DFT (r2SCAN) gives the (P$_\text{N}$ + Be$_\text{Ga}$) complex in GaN (charge +1, C1 symmetry, local vibrational mode: the highest of 8) a share of the mode's kinetic energy (on the defect's Be) of 0.58, a share of the mode's kinetic energy (on an N 1.68 Å from the defect's Be, the higher in share of 2 such) of 0.18, a share of the mode's kinetic energy (on an N 1.68 Å from the defect's Be, the lower in share of 2 such) of 0.15 and an angle of the motion from the c axis (for the defect's Be) of 37 degrees.
DFT (r2SCAN) predicts that the (N$_\text{O}$ + Hf$_\text{La}$) complex in A-La$_2$O$_3$ (charge -2, at a 4-fold site of O, C1 but nearly Cs symmetry, local vibrational mode: the highest of 2, mainly a stretch of Hf-N) has a share of the mode's kinetic energy (on the defect's N) of 0.71, a share of the mode's kinetic energy (on a nearby O, the highest in share of 3 such) of 0.08, a share of the mode's kinetic energy (on an O 2.84 Å from the defect's N) of 0.07, a share of the mode's kinetic energy (on a nearby O, the 2nd highest in share of 3 such) of 0.07, a share of the mode's kinetic energy (on a nearby O, the 3rd highest in share of 3 such) of 0.04 and an angle of the motion from the c axis (for the defect's N) of 85 degrees.